Calculated properties

Ag deposited on +2%-strained Ag(100) at 250 K and 0.05 ML/s / PBE barriers and bonds in kinetic Monte Carlo / log₁₀ of the nucleation density in islands/cm² 12.93 / exposed seed area fraction after 1 ML of deposition 6.15 %